Calculated properties

* monoclinic AlMoO4 (C2/m, No. 12), temperature: 300: Boltzmann equation in r2SCAN avg. lattice thermal conductivity (LTC) at room temperature with the r2SCAN meta-GGA 26.2 W m-1 K-1, minimum over directions of the lattice thermal conductivity κ_l at room temperature from r2SCAN Boltzmann transport 16.01 W m-1 K-1, lattice thermal conductivity anisotropy ratio κ_max/κ_min at room temperature (BTE, r2SCAN) 2.23, average relative linewidth ⟨Γ/ω⟩ at room temperature from the r2SCAN phonon Boltzmann equation 1.08 %, off-diagonal share of the lattice thermal conductivity at room temperature from r2SCAN Boltzmann transport 2.41 %
* monoclinic BiCu2O4 (P2/m, No. 10): r2SCAN+U net spin moment 0.00 μB/atom
* GaSbTe (R-3m): r2SCAN+rVV10 E_form -0.25 eV per atom
* trigonal Be12Sn2O15 (P3m1, No. 156): DFT (r2SCAN) modulus of elasticity in shear 128 GPa, Young modulus 314 GPa
* rhombohedral TlLaSe2 (R-3m, No. 166): r2SCAN+rVV10 D_calc 6.57 g/cm³, energy relative to the most stable decomposition products -4 meV/atom, cohesive energy per atom 4.64 eV per atom
* orthorhombic NiPd2GaAl2 (Pmc2_1, No. 26): a learned potential, on a structure that the potential relaxed and DFT didn't MLIP-relaxed volume (no DFT relaxation) 13.38 Å3/atom, energy of formation ΔE_f from a machine-learned interatomic potential at the geometry optimized with that potential rather than DFT -0.740 eV per atom, ΔE_MLIP vs. competing phases (MLIP-relaxed, not DFT-relaxed) 62 meV/atom
* tetragonal Sr8Be2GeSi5B4O28 (P-4, No. 81): DFT (r2SCAN) D_calc 4.14 g/cm³, energy relative to the most stable decomposition products 34 meV/atom, cohesive energy per atom 6.24 eV per atom
* hexagonal BaRe3N6 (P-62m, No. 189): DFT (r2SCAN) cell volume per atom 14.1 Å3/atom
* AuGa2 (Fm-3m), (111) surface: DFT (r2SCAN) electron work function 4.37 eV
* ZrTa2O7 (I-4m2): hybrid DFT (HSE06) calculated bandgap energy 4.08 eV
* rhombohedral Ba3LaRuO6 (R-3c, No. 167): DFT (r2SCAN) D_calc 6.70 g/cm³, energy relative to the most stable decomposition products 16 meV/atom, cohesive energy per atom 5.71 eV per atom
* monoclinic Ni3CuSi4 (Pm, No. 6): DFT (r2SCAN) resistivity ρ at 300 K 11.7 micro-ohm cm